Simulation summary

- hexagonal Hf2Ta3NbN6 [P-6m2], neutral Nb_Hf center, 48-atom host supercell, chemical potentials taken from the elemental phases: DFT-PBEsol ΔEf 0.93 eV
- trigonal W2SSe3 [P-3m1], neutral W_Se center (site 1 of 3), 36-atom host supercell, chemical potentials taken from the elemental phases: MACE-MPA-0 (machine-learned potential) (remark: doubtful: it includes the strain energy of another functional's geometry) ΔEf 4.63 eV
- zinc-blende cadmium(II) sulfide [F-43m], neutral V_S center, 32-atom host supercell, S-rich regime: MACE-MPA-0 (machine-learned potential) ΔEf 2.68 eV
- monoclinic GeSi2O6 [C2], neutral Li_i center, 36-atom host supercell, chemical potentials taken from the elemental phases: PBEsol+D3(BJ) (remark: doubtful: it includes the strain energy of another functional's geometry) ΔEf -0.46 eV
- tetragonal Cu4NH [P-42m], neutral V_H center, biaxially strained by +1.2% in the (001) plane, supercell of 24 atoms, pure-element chemical potentials: DFT (LDA) (remark: doubtful: it includes the strain energy of another functional's geometry) ΔEf 0.43 eV
- orthorhombic W2MoSi6 [C222], neutral V_Si center (next to 3 Mo, 5 Si and 2 W), 36-atom host supercell, chemical potentials taken from the elemental phases: DFT-r2SCAN ΔEf 1.04 eV
- monoclinic Rb2MnTe2 [C2/c], neutral V_Rb center, 30-atom host supercell, chemical potentials taken from the elemental phases: RPBE (remark: doubtful: it includes the strain energy of another functional's geometry) ΔEf 2.21 eV
- perovskite potassium tantalum oxide, neutral V_O center, 35-atom host supercell, chemical potentials taken from the elemental phases: MACE-MPA-0 (machine-learned potential) ΔEf 5.15 eV